DFT results

According to r2SCAN with HSE06 band edges, interstitial magnesium in ordered In0.25Al0.75As [P-43m] (chemically ordered alloy, growth conditions giving the lowest formation energy, Δμ(Mg) = -0.8 eV with respect to elemental Mg) (remark: a lower state may be missing; the guest may have taken a host atom's site; not checked against measurements) has a formation energy E_f of the defect with charge 0 for a Fermi level at the top of the valence band of 3.12 eV.
At the r2SCAN with HSE06 band edges level, titanium-site iron in rhombohedral barium titanate (under the most favourable growth conditions for the dopant, Δμ_Fe = -3.17 eV and Δμ_Ti = -8.9 eV relative to the elemental phases) (remark: not converged with the cell's size; not checked against measurements) shows a formation energy E_f of the defect with charge +3 for a Fermi level at the top of the valence band of -1.96 eV.
According to r2SCAN+rVV10 with HSE06 band edges, bismuth-site molybdenum in BiSbTe3 [P2/m] (ordered alloy, under the most favorable growth conditions for the defect, Δμ_Mo = -0.48 eV and Δμ_Bi = -0.34 eV relative to the elemental phases) (remark: an unsure finite-size correction; not checked against measurements) has a formation energy E_f of the defect with charge 0 for a Fermi level at the top of the valence band of 0.92 eV and a formation energy ΔE_f with the Fermi level at the center of the bandgap of 0.92 eV.
According to r2SCAN with HSE06 band edges, interstitial palladium in ordered In0.125Al0.875N [Cm] (ordered alloy, Δμ_Pd = -1.53 eV relative to the elemental phase) (remark: a lower state may be missing; an unsure finite-size correction; not checked against measurements) has a formation energy E_f of the defect with charge +4 for a Fermi level at the top of the valence band of 3.58 eV, a formation energy E_f of the defect with charge +3 for a Fermi level at the top of the valence band of 3.60 eV and a formation energy E_f of the defect with charge +2 for a Fermi level at the top of the valence band of 4.05 eV.
At the DFT-HSE06 level, interstitial Pt in ferroelectric LiTaO3 [R3c] (with the pure elements as reservoirs) (remark: a lower state may be missing; a hybrid suits this metal reservoir poorly; not checked against measurements) shows a formation energy E_f of the defect with charge 0 for a Fermi level at the top of the valence band of 4.85 eV, a formation energy E_f of the defect with charge -1 for a Fermi level at the top of the valence band of 9.76 eV and a formation energy E_f of the defect with charge -2 for a Fermi level at the top of the valence band of 14.75 eV.
At the r2SCAN with HSE06 band edges level, interstitial platinum in cuprite cuprous oxide (growth conditions chosen to minimise the dopant's formation energy, Pt chemical potential -0.71 eV referenced to the element) (remark: a lower state may be missing; not checked against measurements) shows a formation energy E_f of the defect with charge 0 for a Fermi level at the top of the valence band of 3.16 eV and a formation energy ΔE_f with the Fermi level at the center of the bandgap of 3.16 eV.
According to DFT-HSE06, interstitial nickel in silicon carbodiimide nitride (Si2CN4) [Aea2] (μ_i = μ_i(pure element) for every species) (remark: a lower state may be missing; a hybrid suits this metal reservoir poorly; not checked against measurements) has a formation energy E_f of the defect with charge -2 for a Fermi level at the top of the valence band of 10.62 eV and a formation energy E_f of the defect with charge -3 for a Fermi level at the top of the valence band of 15.79 eV.
According to r2SCAN with HSE06 band edges, oxygen-site nitrogen in dysprosium oxide (Dy2O3) [Ia-3] (μ_N − μ_N(elemental) = 0 eV, μ_O − μ_O(elemental) = 0 eV) (remark: an unsure finite-size correction; the guest's 4f shell is frozen; not checked against measurements) has a formation energy E_f of the defect with charge +5 for a Fermi level at the top of the valence band of 0.32 eV and a formation energy E_f of the defect with charge +4 for a Fermi level at the top of the valence band of 0.09 eV.
According to r2SCAN+rVV10 with HSE06 band edges, selenium-site antimony in ordered GeSe0.25S0.75 [P-1] (ordered alloy, under the most favorable growth conditions for the defect, Δμ_Sb = 0 eV and Δμ_Se = -0.48 eV relative to the elemental phases) (remark: not checked against measurements) has a formation energy E_f of the defect with charge +3 for a Fermi level at the top of the valence band of 1.36 eV, a formation energy E_f of the defect with charge +1 for a Fermi level at the top of the valence band of 1.28 eV, a formation energy E_f of the defect with charge 0 for a Fermi level at the top of the valence band of 1.48 eV, a formation energy E_f of the defect with charge -1 for a Fermi level at the top of the valence band of 1.78 eV and a formation energy ΔE_f with the Fermi level at the center of the bandgap of 0.97 eV.
At the r2SCAN with HSE06 band edges level, interstitial platinum in cubic scandium oxide (growth conditions chosen to minimise the dopant's formation energy, Pt chemical potential 0 eV referenced to the element) (remark: a lower state may be missing; an unsure finite-size correction; not checked against measurements) shows a formation energy E_f of the defect with charge +4 for a Fermi level at the top of the valence band of -3.16 eV and a formation energy E_f of the defect with charge +3 for a Fermi level at the top of the valence band of -1.47 eV.
According to r2SCAN+rVV10 with HSE06 band edges, interstitial silver in wurtzite cadmium sulfide [P63mc] (growth conditions chosen to minimise the dopant's formation energy, Ag chemical potential 0 eV referenced to the element) (remark: a lower state may be missing; not checked against measurements) has a formation energy E_f of the defect with charge +1 for a Fermi level at the top of the valence band of -0.36 eV and a formation energy ΔE_f with the Fermi level at the center of the bandgap of 0.76 eV.
At the r2SCAN with HSE06 band edges level, magnesium-site calcium in ordered Mg0.5Zn0.5O [Pmc21] (ordered alloy, under the most favorable growth conditions for the defect, Δμ_Ca = -5.31 eV and Δμ_Mg = -4.85 eV relative to the elemental phases) (remark: the host itself is unstable; the chemical potentials are unsure; not checked against measurements) shows a formation energy E_f of the defect with charge +1 for a Fermi level at the top of the valence band of 0.18 eV, a formation energy E_f of the defect with charge 0 for a Fermi level at the top of the valence band of 0.48 eV and a formation energy ΔE_f with the Fermi level at the center of the bandgap of 0.48 eV.
According to r2SCAN with HSE06 band edges, yttrium-site rhodium in Al3YN4 [Cm] (ordered alloy, under the most favorable growth conditions for the defect, Δμ_Rh = -0.1 eV and Δμ_Y = -2.89 eV relative to the elemental phases) (remark: the host itself is unstable; the chemical potentials are unsure; the defect may not keep this charge in a larger cell; an unsure finite-size correction; not checked against measurements) has a formation energy E_f of the defect with charge -4 for a Fermi level at the top of the valence band of 16.39 eV.
According to r2SCAN+rVV10 with HSE06 band edges, Na on Sb's site in stibnite Sb2S3 [Pnma] (on the 4c site with 6 S neighbours at a mean 2.84 Å, in the growth that favours it most, with chemical potentials relative to the elements of -2.45 eV for Na and -0.8 eV for Sb) (remark: not checked against measurements) has a formation energy E_f of the defect with charge +2 for a Fermi level at the top of the valence band of 0.27 eV and a formation energy E_f of the defect with charge +1 for a Fermi level at the top of the valence band of 0.64 eV.
At the r2SCAN with HSE06 band edges level, germanium-site niobium in α-quartz germanium dioxide (under the most favourable growth conditions for the dopant, Δμ_Nb = -3.51 eV and Δμ_Ge = 0 eV relative to the elemental phases) (remark: not checked against measurements) shows a formation energy E_f of the defect with charge +1 for a Fermi level at the top of the valence band of -3.09 eV, a formation energy E_f of the defect with charge -1 for a Fermi level at the top of the valence band of 6.59 eV and a formation energy ΔE_f with the Fermi level at the center of the bandgap of -0.35 eV.
According to r2SCAN with HSE06 band edges + a polaron self-interaction correction, hafnium-site scandium in zircon-type hafnium silicate (under the most favourable growth conditions for the dopant, Δμ_Sc = -8.22 eV and Δμ_Hf = -9.45 eV relative to the elemental phases) (remark: not checked against measurements) has a formation energy E_f of the defect with charge 0 for a Fermi level at the top of the valence band of 2.14 eV.
According to r2SCAN with HSE06 band edges, arsenic-site tellurium in zinc-blende boron arsenide (under the most favourable growth conditions for the dopant, Δμ_Te = 0 eV and Δμ_As = 0 eV relative to the elemental phases) (remark: not checked against measurements) has a formation energy E_f of the defect with charge +1 for a Fermi level at the top of the valence band of 1.36 eV and a formation energy ΔE_f with the Fermi level at the center of the bandgap of 2.28 eV.
According to r2SCAN+rVV10 with HSE06 band edges, aluminum-site vanadium in ordered AlSb0.5As0.5 [P-4m2] (ordered alloy, under the most favorable growth conditions for the defect, Δμ_V = -0.44 eV and Δμ_Al = -0.3 eV relative to the elemental phases) (remark: not checked against measurements) has a formation energy E_f of the defect with charge +2 for a Fermi level at the top of the valence band of 1.96 eV, a formation energy E_f of the defect with charge 0 for a Fermi level at the top of the valence band of 1.30 eV, a formation energy E_f of the defect with charge -1 for a Fermi level at the top of the valence band of 2.48 eV and a formation energy ΔE_f with the Fermi level at the center of the bandgap of 1.30 eV.
According to r2SCAN with HSE06 band edges + a hydrogenic model with r2SCAN's band mass, interstitial copper in ordered Ga0.25Al0.75P [P-43m] (chemically ordered alloy, growth conditions giving the lowest formation energy, Δμ(Cu) = 0 eV with respect to elemental Cu) (remark: a lower state may be missing; not checked against measurements) has a formation energy E_f of the defect with charge 0 for a Fermi level at the top of the valence band of 2.13 eV.
According to DFT-HSE06, beryllium-site erbium in wurtzite beryllium oxide (μ_i = μ_i(pure element) for every species) (remark: an unsure finite-size correction; the guest's 4f shell is frozen; not checked against measurements) has a formation energy E_f of the defect with charge -5 for a Fermi level at the top of the valence band of 51.19 eV.
According to r2SCAN with HSE06 band edges, aluminum-site strontium in ordered In0.25Al0.75P [P-43m] (ordered alloy, under the most favorable growth conditions for the defect, Δμ_Sr = -2.39 eV and Δμ_Al = -1.25 eV relative to the elemental phases) (remark: not converged with the cell's size; the defect may not keep this charge in a larger cell; not checked against measurements) has a formation energy E_f of the defect with charge +1 for a Fermi level at the top of the valence band of 3.06 eV.
According to r2SCAN with HSE06 band edges, magnesium-site silver in normal spinel magnesium aluminate (under the most favourable growth conditions for the dopant, Δμ_Ag = 0 eV and Δμ_Mg = -5.14 eV relative to the elemental phases) (remark: not checked against measurements) has a formation energy E_f of the defect with charge +2 for a Fermi level at the top of the valence band of -0.11 eV, a formation energy E_f of the defect with charge +1 for a Fermi level at the top of the valence band of 0.74 eV, a formation energy E_f of the defect with charge 0 for a Fermi level at the top of the valence band of 2.40 eV, a formation energy E_f of the defect with charge -1 for a Fermi level at the top of the valence band of 5.31 eV and a formation energy ΔE_f with the Fermi level at the center of the bandgap of 1.71 eV.
At the r2SCAN with HSE06 band edges level, oxygen-site boron in inverse spinel zinc orthostannate [P4122] (site 8d, CN = 2 Zn + 2 Sn, d_avg = 2.11 Å, growth limit giving the lowest formation energy, Δμ(B) = -2.44 eV and Δμ(O) = -2.81 eV vs. the pure elements) (remark: a lower state may be missing; not checked against measurements) shows a formation energy E_f of the defect with charge +3 for a Fermi level at the top of the valence band of -3.77 eV and a formation energy ΔE_f with the Fermi level at the center of the bandgap of 1.14 eV.
According to DFT-HSE06, hafnium-site silver in ordered Hf0.5Zr0.5O2 [P21] (atomically ordered alloy, each species in equilibrium with its pure elemental phase) (remark: a hybrid suits this metal reservoir poorly; not checked against measurements) has a formation energy E_f of the defect with charge -3 for a Fermi level at the top of the valence band of 19.46 eV.
According to r2SCAN with HSE06 band edges, aluminum-site boron in rhombohedral lanthanum aluminate (under the most favourable growth conditions for the dopant, Δμ_B = -5.8 eV and Δμ_Al = -7.18 eV relative to the elemental phases) (remark: not checked against measurements) has a formation energy E_f of the defect with charge +4 for a Fermi level at the top of the valence band of -0.55 eV.
At the r2SCAN with HSE06 band edges level, Pt on Li's site in ferroelectric LiNbO3 [R3c] (in the growth that favours it most, with chemical potentials relative to the elements of 0 eV for Pt and -3.24 eV for Li) (remark: not checked against measurements) shows a formation energy E_f of the defect with charge +3 for a Fermi level at the top of the valence band of -7.07 eV, a formation energy E_f of the defect with charge +2 for a Fermi level at the top of the valence band of -3.68 eV, a formation energy E_f of the defect with charge +1 for a Fermi level at the top of the valence band of -0.46 eV, a formation energy E_f of the defect with charge 0 for a Fermi level at the top of the valence band of 3.29 eV, a formation energy E_f of the defect with charge -1 for a Fermi level at the top of the valence band of 6.27 eV and a formation energy E_f of the defect with charge -2 for a Fermi level at the top of the valence band of 11.10 eV.
According to r2SCAN+rVV10 with HSE06 band edges, interstitial tungsten in rhombohedral bismuth telluride [R-3m] (growth conditions chosen to minimise the dopant's formation energy, W chemical potential 0 eV referenced to the element) (remark: a lower state may be missing; not checked against measurements) has a formation energy E_f of the defect with charge +6 for a Fermi level at the top of the valence band of 1.86 eV, a formation energy E_f of the defect with charge +5 for a Fermi level at the top of the valence band of 1.67 eV, a formation energy E_f of the defect with charge +4 for a Fermi level at the top of the valence band of 1.48 eV, a formation energy E_f of the defect with charge +3 for a Fermi level at the top of the valence band of 1.41 eV, a formation energy E_f of the defect with charge +2 for a Fermi level at the top of the valence band of 2.11 eV and a formation energy E_f of the defect with charge +1 for a Fermi level at the top of the valence band of 2.89 eV.
According to r2SCAN+rVV10 with HSE06 band edges, gallium-site vanadium in ordered Ga0.5Al0.5Sb [P-4m2] (ordered alloy, under the most favorable growth conditions for the defect, Δμ_V = -0.36 eV and Δμ_Ga = -0.29 eV relative to the elemental phases) (remark: not checked against measurements) has a formation energy E_f of the defect with charge 0 for a Fermi level at the top of the valence band of 1.27 eV, a formation energy E_f of the defect with charge -1 for a Fermi level at the top of the valence band of 2.24 eV and a formation energy ΔE_f with the Fermi level at the center of the bandgap of 1.27 eV.
According to r2SCAN+rVV10 with HSE06 band edges, antimony-site bismuth in alpha-antimony telluride (under the most favourable growth conditions for the dopant, Δμ_Bi = -0.34 eV and Δμ_Sb = 0 eV relative to the elemental phases) (remark: an unsure finite-size correction; not checked against measurements) has a formation energy E_f of the defect with charge 0 for a Fermi level at the top of the valence band of 0.02 eV and a formation energy ΔE_f with the Fermi level at the center of the bandgap of 0.02 eV.
At the r2SCAN with HSE06 band edges level, interstitial silicon in ordered In0.5Al0.5P [P-4m2] (growth conditions chosen to minimise the dopant's formation energy, Si chemical potential 0 eV referenced to the element) (remark: a lower state may be missing; the guest may have taken a host atom's site; an unsure finite-size correction; not checked against measurements) shows a formation energy E_f of the defect with charge +4 for a Fermi level at the top of the valence band of 1.06 eV.
At the DFT-HSE06 level, Rh on Ge's site in Ge4Se3S [P-1] (an ordered alloy, on the 2i site with 1 S + 2 Se neighbours at a mean 2.53 Å, with the pure elements as reservoirs) (remark: a hybrid suits this metal reservoir poorly; not checked against measurements) shows a formation energy E_f of the defect with charge +1 for a Fermi level at the top of the valence band of -0.40 eV, a formation energy E_f of the defect with charge -2 for a Fermi level at the top of the valence band of 1.91 eV and a formation energy E_f of the defect with charge -3 for a Fermi level at the top of the valence band of 3.16 eV.
According to r2SCAN with HSE06 band edges, interstitial nitrogen in B-niobium pentoxide [C2/c] (growth conditions chosen to minimise the dopant's formation energy, N chemical potential -1.03 eV referenced to the element) (remark: a lower state may be missing; not checked against measurements) has a formation energy E_f of the defect with charge +4 for a Fermi level at the top of the valence band of -3.28 eV, a formation energy E_f of the defect with charge +3 for a Fermi level at the top of the valence band of -2.10 eV, a formation energy E_f of the defect with charge +2 for a Fermi level at the top of the valence band of 0.58 eV, a formation energy E_f of the defect with charge 0 for a Fermi level at the top of the valence band of 5.06 eV, a formation energy E_f of the defect with charge -1 for a Fermi level at the top of the valence band of 7.99 eV and a formation energy E_f of the defect with charge -2 for a Fermi level at the top of the valence band of 12.31 eV.